Q: What does r2SCAN+rVV10 give for tris(cyclopentadienyl)lanthanum adsorbed on a full inhibitor layer of (dimethylamino)trimethylsilane (bound by SiMe3(NMe2) → SiC5H14N* + ½ H2; 2.0 per nm²) on bare W(110) (1.48 nm² cell) (remark: it binds more strongly between the inhibitors)?
A: The minimum La(molecule)–C(inhibitor) distance is 3.03 Å, the h(La) of the precursor above the uppermost heavy atom of the unperturbed layer is 2.4 Å and the net charge of the adsorbed molecule by Bader charge analysis is -0.03 e.